First-principles data

tetragonal LuHfZr$_{2}$N [P4/mmm]; PBEsol; bulk modulus 129 GPa